Calculated properties

HISS run on V_S–NH complex near the a-HfO2/monolayer WS2 interface, 1.5 Å into the monolayer WS2 from interface 1 (remark: one site in one model; the passivant doesn't stay bonded at the defect; includes a wider rearrangement of the stack; not checked against measurements) finished: passivation reaction energy (negative if exothermic) exchanging atoms with N2 molecules and H2 molecules (Fermi level at mid-gap of monolayer WS2) = -3.44 eV, passivation reaction energy (negative if exothermic) from NH3, releasing H2 (Fermi level at mid-gap of monolayer WS2) = -2.21 eV
HISS run on N3≡Si• + NH2 near the polar-face Si3N4/Al0.25Ga0.75N interface, 1.0 Å into the amorphous Si3N4 from interface 2, the N face, (000-1), of Al0.25Ga0.75N against Si3N4 (remark: one site in one model; the site was built around H, so may be tight; a lower structure may be missing; not checked against measurements) finished: passivation reaction energy (negative if exothermic) exchanging atoms with N2 molecules and H2 molecules (Fermi level at mid-gap of Al0.25Ga0.75N) = -1.79 eV, passivation reaction energy (negative if exothermic) from NH3, releasing 1/2 H2 (Fermi level at mid-gap of Al0.25Ga0.75N) = -0.57 eV
HISS run on Ge dangling bond (backed by two O and one Ge) with added NH2 near the interface of GeO2 on Ge(001) (model 2), 1.2 Å into the amorphous GeO2 from interface 1 (remark: one site in one model; the site was built around H, so may be tight; a lower structure may be missing; its depth differs with its charge; not checked against measurements) finished: passivation reaction energy (negative if exothermic) exchanging atoms with N2 molecules and H2 molecules (Fermi level at mid-gap of Ge) = -2.06 eV, passivation reaction energy (negative if exothermic) from NH3, releasing 1/2 H2 (Fermi level at mid-gap of Ge) = -0.83 eV